{"formula": "HfZrGe2O8", "sg": "I-4m2", "xc": "MACE-MPA-0 (machine-learned potential)", "formation energy [eV/atom]": -2.71}
{"formula": "Au5Sn", "sg": "R32", "case": "Ge substituting for Sn, 1 in 4", "xc": "DFT-PBE", "lattice constant a [Å]": 5.144, "lattice constant c [Å]": 14.81, "mean distance from the doped site to its 12 nearest neighbours [Å]": 2.958, "change in volume per atom [%]": -1.016}
{"formula": "BP", "sg": "No. 194", "case": "2D slab, thickness of 5 layers", "xc": "rev-vdW-DF2", "electron affinity [eV]": 5.31}
{"formula": "PdPtTeSeS2", "case": "2D slab", "xc": "RPBE", "remark": "doubtful", "ionization energy [eV]": 4.74}
{"formula": "tetradymite-type Bi2Te2Se", "case": "2D slab, thickness of 2 layers", "xc": "HSEsol", "calculated smallest direct gap [eV]": 0.956, "experimental value": "Bi2Te2Se (R-3m): band gap 0.3 eV (n-type)"}
{"formula": "Ti2SSe3", "case": "sheet", "xc": "LAK", "work function [eV]": 5.32}
{"formula": "Cu2InAlO4", "sg": "P-3m1", "case": "(10-10) surface, 13.3 Å film", "xc": "DFT-PBEsol", "mean distance to the nearest neighbour [Å]": 1.883, "distance between the film's outermost nuclei [Å]": 13.15, "shortest distance between two atoms [Å]": 1.824}
{"formula": "3C-SiC", "sg": "F-43m", "case": "In substituting for Si, 1 in 16", "xc": "PW91", "remark": "doubtful: it includes the strain energy of another functional's geometry", "substitution energy [eV]": 4.27}
{"formula": "rock-salt PbSe", "sg": "Fm-3m", "case": "P substituting for Se, 1 in 16", "xc": "DFT-PBEsol", "substitution energy [eV]": 1.79}
{"formula": "Sc2GaN3", "sg": "No. 164", "xc": "PET-OMat-S (machine-learned potential)", "formation energy [eV/atom]": -1.30}
{"formula": "Hf2ZrSe3Te3", "sg": "No. 156", "case": "Cl_Te (site 1 of 3), doped with 16.7% chlorine", "xc": "DFT (LDA)", "density of states within about 0.4 eV of the Fermi level [states/eV per atom]": 0.292}
{"formula": "Ba3Sr", "sg": "Fm-3m", "xc": "DFT-PBE", "density of states within about 0.4 eV of the Fermi level [states/eV per atom]": 1.514, "shear modulus (Hill average) [GPa]": 5.53, "Young's modulus (Hill average) [GPa]": 13.87, "energy of mixing from Sr and Ba in the Im-3m structure [meV/atom]": 3.609, "Poisson's ratio (Hill average)": 0.254}